Calculated properties

Within vdW-DF-cx, the (110) surface of cubic CaYIr [F-43m] (7.1-Å-thick slab) (remark: doubtful: the gap is so narrow that the bands may be crossed or inverted) is found to have a computed minimum direct band gap of 0.166 eV.